Simulation summary

- 4H-silicon carbide, B_Si–H_i pair, 4H polytype, charge 0, C3v symmetry, atom: the defect's B, with 1 H and 3 C as neighbours: DFT (r2SCAN) single-atom spring constant k_max along the stiffest direction with all other atoms clamped 21.2 eV/Å², on-site IFC (intermediate axis, other atoms fixed) 21.1 eV/Å², on-site force constant along the softest direction (all other atoms fixed) 15.3 eV/Å²
- monoclinic HfO2 [P21/c], Mg on Hf's site, charge -2, C1 symmetry, atom: the defect's Mg, with 7 O as neighbours: DFT (r2SCAN) single-atom spring constant k_max along the stiffest direction with all other atoms clamped 9.13 eV/Å², on-site IFC (intermediate axis, other atoms fixed) 7.34 eV/Å², on-site force constant along the softest direction (all other atoms fixed) 6.27 eV/Å²